Q: What does AM05 give for Sc2Si2Se7 (C2/m, No. 12)?
A: The volume is 25.7 Å³/atom.

Q: What does DFT-HSE06 give for CaInO6I (P312, No. 149)?
A: The volume is 13.7 Å³/atom.